Calculated properties

| Formula | Space group | Case | Theory | Remark | Enthalpy of formation [eV per atom] | measured |
|---|---|---|---|---|---|---|
| LaO3Sc | #156 | - | PW91 | doubtful: it includes the strain energy of another functional's geometry | -3.36 | - |
| ordered HfGe0.5Si0.5O4 | #82 | - | DFT (PBEsol) | - | -3.00 | - |
| ordered In0.5Al0.25Ga0.25Sb0.25As0.75 | #160 | - | MACE-MPA-0 (machine-learned potential) | - | -0.24 | - |
| AlO6ScY2 | #146 | - | DFT (PBE) | - | -3.28 | - |
| AlCo | #194 | spins ferromagnetic | r2SCAN meta-GGA | doubtful | -0.20 | AlCo (Pm-3m): formation enthalpy -26.4 kcal/mol (298 K) |
| HfO6PbSr2 | #123 | - | r2SCAN meta-GGA | - | -2.71 | - |
| In3Ag5O4 | Pm | - | SCAN | doubtful: it includes the strain energy of another functional's geometry | -0.48 | - |
| ordered W0.125Mo0.875N | #187 | - | MACE-MPA-0 (machine-learned potential) | - | -0.39 | - |
| Nb4SiV | #124 | - | MACE-MPA-0 (machine-learned potential) | - | -0.17 | - |
| SSe7Ti3W | #156 | - | rev-vdW-DF2 | - | -0.93 | - |
| MgSnN2 | P-6m2 | - | DFT (PBEsol) | - | -0.30 | - |
| HfS4Sn | #65 | - | DFT (PBE) | - | -0.83 | - |
| ordered PbZr0.5Ti0.5O3 | #123 | - | DFT (PBEsol) | doubtful: it includes the strain energy of another functional's geometry | -2.45 | - |
| BaBiNaO6Ti | #216 | - | DFT (PBE) | - | -2.00 | - |
| alpha-GeSe | - | - | DFT-LDA | - | -0.23 | formation enthalpy -50.3 kJ/mol (298.15 K) |
| ClCsI2Pb | #47 | - | DFT (PBE) | - | -1.25 | - |
| Ge11Sn | #8 | - | DFT (PBE) | - | 0.02 | - |
| HfZr2SiO8 | Amm2 | - | DFT (PBE) | - | -3.01 | - |
| Ba2O6ScTa | #123 | - | DFT (PBE) | doubtful: it includes the strain energy of another functional's geometry | -3.12 | - |
| LuMn2O4 | #88 | - | PBE+U | - | -2.59 | - |
| C2NbSi | #156 | - | DFT-LDA | doubtful: it includes the strain energy of another functional's geometry | 0.15 | - |
| ordered Zn0.5Cd0.5GeO3 | #146 | - | DFT-LDA | - | -1.83 | - |
| O8P2Te | #12 | - | MACE-MPA-0+D3(BJ) (machine-learned potential) | - | -1.71 | - |
| Ba3S6W | #225 | - | DFT (PBE) | - | -1.22 | - |
| Sn2Zn2Se3Te | P4/mmm | - | DFT-LDA | - | -0.27 | - |
| FeSe | #129 | - | PET-OMat-S (machine-learned potential) | doubtful: it includes the strain energy of another functional's geometry | -0.27 | formation enthalpy -75.3 kJ/mol (298 K) |
| Ru2IrNi | P3m1 | - | DFT (PBE) | - | 0.02 | - |
| Ni2O4Ti | #227 | - | DFT (PBEsol) | - | -1.72 | - |
| In2GaAs3 | I-4m2 | - | PET-OMat-S+D3(BJ) (machine-learned potential) | - | -0.19 | - |
| Au3Sb2Sn | Cmmm | - | PW91 | doubtful: it includes the strain energy of another functional's geometry | 0.01 | - |
| CsF4Ga | #119 | - | SevenNet-l3i5 (machine-learned potential) | - | -2.72 | - |
| AlBN2 | #38 | - | DFT-LDA | doubtful: it includes the strain energy of another functional's geometry | -1.05 | - |